Computed values

Al atom occupying an Hf site in amorphous Hf₄₁Si₁₁N₄₈, mean across local environments, one per site; DFT (r2SCAN) (remark: not checked against measurements; a learned potential made the glass; some hops differ from the host atom's; some hops end in hardly any well; sites were chosen for an easy hop of the host's atom); vacancy-hop activation energy relative to Hf self-diffusion (migration barrier difference minus binding energy) -1.09 eV
surface reaction Al(N(CH₃)₂)F₂(ads) → AlF₂(ads) + N(CH₃)₂(ads) on Al-terminated γ-TiAl(110); rev-vdW-DF2 (remark: this method puts whole depositions too far uphill); energy of reaction with all species adsorbed separately 0.49 eV
BiPtTe in P213, r2SCAN structure; DFT-PBEsol (remark: without dispersion, so weakly bound layers or chains may lie too far apart); ρλ at constant λ 19.2 ×10⁻¹⁶ Ω m²
Pt in Fm-3m, free-standing 1.72 nm diameter [110] nanowire, 43 atoms per repeat; DFT-PBEsol (remark: not checked against measurements); energy ΔE above the bulk crystalline phase (T = 0 K) 0.453 eV atom⁻¹; excess energy per unit nominal surface area at 0 K 2.08 J m-2
Hf(OiPr)4 adsorbed on Ru(0001), with a quarter layer of O in hcp hollows (2×2), 0.57 intact molecules per nm²; vdW-DF2; shortest bond from adsorbate Hf to surface O 2.25 angstrom
clean Si0.5Ge0.5(001)-2×1, band of the rock of SiH3 bonded to Si (mixed with the motion of the slab's own bonds; 2 modes per cell) at the reacting site after the step SiH4(g) → SiH3* + H* (at the two atoms of one dimer (bare Si and bare Si)), A_cell = 2.5 nm²; rev-vdW-DF2 (remark: the product may have lower forms); intensity-weighted mean harmonic frequency 496 cm^-1
the gas-phase ion-pair formation e⁻ + YCl2(SMe) → YCl2⁺ + SMe⁻ + e⁻; ωB97M-V//ωB97X-D3(BJ) (remark: not checked against measurements); 0 K thermochemical threshold energy 8.53 eV
isolated Ge⁰–Hf⁰ atom pair, vs. E_cm, classical scattering on the repulsive part of V(r), lowest state found; scalar-relativistic r²SCAN (remark: not checked against measurements); σ_MT(E = 100 eV) 4.54 Å²; σ_MT(E = 300 eV) 2.91 Å²; σ_MT(E = 1000 eV) 1.65 Å²; σ_MT(E = 3000 eV) 0.927 Å²
isolated In⁰–Pb⁰ atom pair, lowest state found, impact parameter b = 0, vs. E_cm; scalar-relativistic PBE0 (remark: not checked against measurements; lacks spin-orbit coupling, which matters here); closest-approach distance at 1 eV 2.176 angstrom; closest-approach distance at 3 eV 2.043 angstrom; closest-approach distance at 10 eV 1.814 angstrom; closest-approach distance at 30 eV 1.566 angstrom; closest-approach distance at 100 eV 1.286 angstrom
a-Ga₂O₃, O atom (bonded to 3 Ga; 3.29 Å from the defect) at an O vacancy (charge +2; the missing O was bonded to 3 Ga; nearest metals Ga at 2.3 Å, Ga at 2.4 Å, Ga at 2.7 Å, Ga at 3.0 Å and Ga at 3.3 Å); LAK on r²SCAN geometries (remark: such values missed their lab check; a learned potential made the glass); C_Q (e²qQ/h) of ¹⁷O 6.01 MHz
amorphous Al₂O₃ with a surface OH density of 7.2 nm⁻², C atom (bonded to 3 H and Si; C-Si 1.85 Å) of intact adsorbed trimethyl(pyrrolidino)silane, 0.90 nm⁻² coverage; r²SCAN ΔSCF on r²SCAN+rVV10 geometries (remark: not checked against measurements; one small patch, and a learned potential made the glass; the surface is metastable, as it has a lower form; a bond of the surface opens); core-level C 1s binding-energy shift (relative to C bonded to 3 H and Si in gaseous SiMe3(NC4H8)) -0.21 eV; initial-state part of the C 1s shift (relative to C bonded to 3 H and Si in gaseous SiMe3(NC4H8)) 0.75 eV; final-state (screening) part of the C 1s shift (relative to C bonded to 3 H and Si in gaseous SiMe3(NC4H8)) -0.96 eV
gas-phase reaction SiCl2(PMe3) → SiCl2 + PMe3; a collision-limit estimate on CCSD(T)//PBE0-D3(BJ) (remark: not checked against measurements); common logarithm of an upper bound on the high-pressure-limit rate constant in s⁻¹ at 200 °C 7.1; common logarithm of an upper bound on the high-pressure-limit rate constant in s⁻¹ at 300 °C 9.0; common logarithm of an upper bound on the high-pressure-limit rate constant in s⁻¹ at 400 °C 10.3
a free-standing (10-10) film of 6 cation layers cut from wurtzite (P63mc) AlN, 2×1 cell, with 1 NH3 taken up on each face per 31 Å² cell; PBEsol on r²SCAN+rVV10 geometries (remark: not checked against measurements); surface energy per unit area (mean of both faces, relative to the crystal and free NH3 at 0 K) 1.07 J m-2; E − E(bulk P63mc wurtzite + free NH₃) at 0 K 171.0 meV per cation; average adsorption energy E_ads per NH₃ molecule, referenced to the clean slab (negative if favourable) -2.478 eV
gaseous SiS2, name: silicon disulfide; B2GP-PLYP-D3(BJ)//ωB97X-D3(BJ) (remark: not checked against measurements); VEA 0.63 eV; AEA 1.78 eV; negative-ion vertical detachment energy 2.61 eV
tetragonal (P42/nmc) Hf₀.₅Zr₀.₅O₂ doped with 6.25 at.% Ti (cation basis), epitaxially strained to the (001) plane of the polar phase at 0% biaxial strain, in its own lowest-energy orientation, single Hf₁₅Zr₁₅Ti₂O₆₄ SQS; DFT (LDA) (remark: the same calculation in r2SCAN+rVV10 missed its lab check); average clamped static dielectric constant 48.2; out-of-plane static permittivity at fixed strain, fourfold axis in plane 66.4; lowest eigenvalue of the clamped static dielectric tensor 19.3; intermediate principal value of the clamped static dielectric tensor 49.4; greatest principal value of the static relative permittivity tensor at zero strain change 76.1
thermal atomic layer deposition of NiSi from Ni(PF₃)₄, followed by SiCl₄ and then H₂, on the mixed Ni/Si-terminated NiSi(111) surface, doses: 10 Pa for 2 s then 100 Pa for 10 s then 100 Pa for 10 s, with 5 s purges; a mean-field microkinetic model on r²SCAN+rVV10//rev-vdW-DF2 (worse than guessing on published processes) (remark: this model missed its lab check; no growth of NiSi; that may be false, as this functional puts deposition too far uphill); net Ni GPC at 100 °C 0.00 atoms/nm²; net Si GPC at 100 °C 0.00 atoms/nm²; net Ni GPC at 200 °C 0.00 atoms/nm²; net Si GPC at 200 °C 0.00 atoms/nm²; net Ni GPC at 300 °C 0.00 atoms/nm²; net Si GPC at 300 °C 0.00 atoms/nm²
Si dangling bond (two Si and one O back bonds) near the interface of HfO₂ on Si(001) with a SiO₂ interlayer, 0.5 Å into the Si from interface 4, the lower (001) face of Si against SiO2, total charge 0, reaction: Si-H + H2S → Si-SH + H2; RPBE + transition-state theory with a kT/h prefactor (remark: one path at one site in one model; not checked against measurements); log10 k_f (k_f in s⁻¹, ZPE-corrected) at 125 °C -4.5; log10 k_f (k_f in s⁻¹, ZPE-corrected) at 400 °C 2.8
monoclinic HfO₂ in P2₁/c, no. 14, hafnium vacancies, defect charge -4, conc. 1E20 cm-3, temp. 300 K, relaxation-time approx., w/o free-carrier scattering; r²SCAN + T-matrix and Boltzmann transport (remark: this method missed its lab check on dopants that give free carriers; the defect's scattering is probably a little low; the change in the bonds probably reaches beyond the atoms calculated; the host's anharmonic force constants fit less well than usual; a lower structure may have been missed; this charge state may not be the stable one); frequency below which phonons carry 50% of the heat 2.1 THz; phonon mean free path at 50% cumulative thermal conductivity 22 nm
underdense amorphous InGaZnO₄ of density 4.75 g/cm³, In atom (neighbours O at 2.05, 2.06, 2.08, 2.15 and 2.24 Å; nearest metal Ga at 2.78 Å), non-defective cell, melt-quench realization 5; HSE06 ΔSCF on r²SCAN geometries (remark: not checked against measurements; a learned potential made the glass); XPS chemical shift ΔE_b of the In 3d level relative to its mean in the defect-free film 0.18 eV
product complex (PC) for WCl₅ + N₂H₄ → W(NH₂NH)Cl₄ + HCl (protolysis, gas phase), S = 1/2; ωB97X-D3(BJ); S_rel (298 K, 1 bar, separated reactants as zero) -149.3 J/(mol K); net Hirshfeld charge on the first reactant moiety -0.28 e; N_α − N_β on the first reactant fragment 0.95
amorphous In-Ga-O with In:Ga = 1:1, In atom (bonded to 5 O; 3.15 Å from the defect) at an O vacancy holding two H (charge 0; as two H on metals; the missing O was bonded to 2 In and 1 Ga; nearest metals Ga at 1.9 Å, In at 2.1 Å, In at 2.2 Å, Ga at 3.6 Å and In at 3.7 Å); DFT (r2SCAN) (remark: such values missed their lab check, which had only other elements; a learned potential made the glass); ¹¹⁵In nuclear quadrupole coupling constant (C_Q) -233 MHz; quadrupole asymmetry parameter η 0.58
amorphous InGaZnO_x (In/Ga/Zn molar ratio 1/2/1), In atom (with a share of the trapped electrons; neighbours O at 2.12, 2.14, 2.22, 2.31 and 2.52 Å; nearest metal Ga at 2.60 Å; 4.31 Å from the defect) at interstitial H (charge -1; as a hydroxyl; nearest metals Ga at 2.4 Å, In at 2.5 Å, Ga at 2.8 Å, Ga at 2.9 Å and In at 3.0 Å); HSE06 on r²SCAN geometries (remark: such values missed their lab check, which had only other elements; a learned potential made the glass; it may ionize in a larger cell; metals trap two of the electrons, and in HSE06 such forms are almost never as stable as charge +1; includes a lasting rearrangement of the glass); ¹¹⁵In nuclear quadrupole coupling constant (C_Q) 342 MHz; quadrupole asymmetry parameter η 0.60
aqueous cleavage of the Si-H bond of Si(OSiH3)2(SiH3)-H (a cluster model of silicon's native oxide) by F⁻, 3 additional explicit water molecules, 1 M etchant, associative mechanism; PBE0-D3(BJ)/SMD//B3LYP-D4 (remark: this method missed its lab check); Gibbs energy of activation at 25 °C taken as the largest increase from the reactants or any preceding minimum 65.1 kJ/mol; per-bond log10 TST rate (rate in s⁻¹) for 1 M etchant at T = 25 °C 1.4
aqueous [Ge(OH)(H₂O)₂]⁺ ion, trigonal-pyramidal shape, multiplicity 1; B3LYP-D4/C-PCM with 12 explicit outer waters; ⟨r(Ge–O_OH)⟩ 1.853 angstrom; average Ge–O_w bond distance 2.052 angstrom; average number of H-bonds donated to outer-shell waters 5; average number of HBs accepted from the outer solvating waters 1.5